DFT results

We ran GGA-PBE on Ag$_5$PS$_4$Cl$_2$ (Amm2) and found that its hole effective mass m$_h$* harmonically averaged over directions is 1.387 m_e. When Ga$_3$AlAs$_4$ (Pm) ((001) plane strained biaxially by +1%) is calculated with GGA-PBEsol, the computed E$_{gap}$ is 0.6 eV. Measurements on Ga0.75Al0.25As (alloy, F-43m) find a band gap of 1.81 eV (film, 300 K, direct, reflectivity).